First-principles data

non-crystalline ZrSiO₄, one N2 molecule, solute at rest in its lowest-energy site in one amorphous cell, centred 2.44 Å from the nearest atom of the solute-free host, minimum solute–host separation r(N–O) = 2.52 Å; r2SCAN+rVV10 (remark: a learned potential made the glass; bonds of the glass change); atoms-in-molecules (AIM) net molecular charge -0.04 e; separation of the bonded atoms in the molecule 1.113 Å; Δr_max of the host atoms 0.49 Å; host strain energy 0.26 eV
non-crystalline Y₂O₃, one triplet O2 molecule, at the saddle point for passage through one cell's bottleneck, whose centre lies 1.78 Å from the closest atom of the undistorted glass network, closest approach 2.12 Å between O and O; r2SCAN+rVV10 (remark: a learned potential made the glass; bonds of the glass change; the search can miss sites where the gas takes an electron or reacts; for the intact gas, which may also react with the glass; the gas reacts beyond the saddle; the gas is partly an ion, which semilocal DFT favours; some of the gas's spin passes to the glass; a lower path may be missing; the top is approximate, as no saddle converged); atoms-in-molecules (AIM) net molecular charge -0.95 e; spin population on the molecule normalised to that of the free molecule 0.47; separation of the bonded atoms in the molecule 1.380 Å; Δr_max of the host atoms 1.22 Å; host strain energy 2.63 eV
non-crystalline GeS₂, one HCl molecule, solute at rest in its lowest-energy site in one amorphous cell, centred 3.18 Å from the nearest atom of the solute-free host, minimum solute–host separation r(H–S) = 2.30 Å; r2SCAN+rVV10 (remark: a learned potential made the glass; for the intact gas, which may also react with the glass); atoms-in-molecules (AIM) net molecular charge -0.03 e; separation of the bonded atoms in the molecule 1.305 Å; Δr_max of the host atoms 0.20 Å; host strain energy 0.04 eV
non-crystalline Nb₂O₅, one triplet O2 molecule, solute at rest in its lowest-energy site in one amorphous cell, centred 2.68 Å from the nearest atom of the solute-free host, minimum solute–host separation r(O–O) = 2.68 Å; r2SCAN+rVV10 (remark: a learned potential made the glass; the search can miss sites where the gas takes an electron or reacts); atoms-in-molecules (AIM) net molecular charge -0.04 e; spin population on the molecule normalised to that of the free molecule 0.98; separation of the bonded atoms in the molecule 1.225 Å; Δr_max of the host atoms 0.16 Å; host strain energy 0.05 eV
non-crystalline Y₂Si₂O₇, one N2 molecule, at one cell's bottleneck, in a ring of 2 Y, 3 Si and 5 O atoms, centred 1.74 Å from the nearest atom of the undisturbed glass, closest contact N to O 2.35 Å, at the transition state; r2SCAN+rVV10 (remark: a learned potential made the glass; bonds of the glass change; a lower path may be missing); atoms-in-molecules (AIM) net molecular charge -0.12 e; separation of the bonded atoms in the molecule 1.117 Å; Δr_max of the host atoms 1.25 Å; host strain energy 2.17 eV
non-crystalline TiSi₂O₆, one HCl molecule, solute at rest in its lowest-energy site in one amorphous cell, centred 2.75 Å from the nearest atom of the solute-free host, minimum solute–host separation r(H–O) = 1.65 Å; r2SCAN+rVV10 (remark: a learned potential made the glass; bonds of the glass change; for the intact gas, which may also react with the glass); atoms-in-molecules (AIM) net molecular charge -0.01 e; separation of the bonded atoms in the molecule 1.330 Å; Δr_max of the host atoms 0.65 Å; host strain energy 0.28 eV
non-crystalline CaMgSi₂O₆, one H2 molecule, at one cell's bottleneck, in a ring of 4 Ca, 1 Mg, 1 Si and 6 O atoms, centred 1.93 Å from the nearest atom of the undisturbed glass, closest contact H to O 2.01 Å, at the transition state; r2SCAN+rVV10 (remark: a learned potential made the glass); atoms-in-molecules (AIM) net molecular charge -0.01 e; separation of the bonded atoms in the molecule 0.746 Å; Δr_max of the host atoms 0.29 Å; host strain energy 0.25 eV
non-crystalline As₂Se₃, one H2 molecule, at the top of the barrier in one periodic cell's bottleneck, closest contact 2.59 Å between H of the gas and Se of the glass, opening centred 2.2 Å from the nearest atom of the undisturbed structure; r2SCAN+rVV10 (remark: a learned potential made the glass; a lower path may be missing); atoms-in-molecules (AIM) net molecular charge -0.04 e; separation of the bonded atoms in the molecule 0.748 Å; Δr_max of the host atoms 0.75 Å; host strain energy 0.29 eV
non-crystalline GeSe, one H2O molecule, solute at rest in its lowest-energy site in one amorphous cell, centred 3.1 Å from the nearest atom of the solute-free host, minimum solute–host separation r(O–Ge) = 3.01 Å; r2SCAN+rVV10 (remark: a learned potential made the glass); atoms-in-molecules (AIM) net molecular charge -0.02 e; internuclear distance of the longest bond in the molecule 0.972 Å; Δr_max of the host atoms 0.09 Å; host strain energy 0.03 eV
non-crystalline La₂Si₂O₇, one N2 molecule, at one cell's bottleneck, in a ring of 4 La, 1 Si and 5 O atoms, centred 0.95 Å from the nearest atom of the undisturbed glass, closest contact N to O 2.40 Å, at the transition state; r2SCAN+rVV10 (remark: a learned potential made the glass; bonds of the glass change; a lower path may be missing); atoms-in-molecules (AIM) net molecular charge -0.12 e; separation of the bonded atoms in the molecule 1.121 Å; Δr_max of the host atoms 1.53 Å; host strain energy 1.30 eV